- AgAuO (P4/mmm), at a pressure of 2.5 GPa: PW91 mean atomic volume 15.9 Å³/atom
- ordered Ge$_{0.75}$Si$_{0.25}$O$_2$ (C2/m), +1.5% strain applied along the [100] axis: PET-OMat-S+D3(BJ) (machine-learned potential) mean atomic volume 9.2 Å³/atom
- ordered Ta$_{1.5}$Nb$_{1.5}$In (Pmm2): MACE-MPA-0 (machine-learned potential) mean atomic volume 18.8 Å³/atom
- Ru$_3$Ir$_2$NiCu$_2$ (C222): PBEsol mean atomic volume 12.8 Å³/atom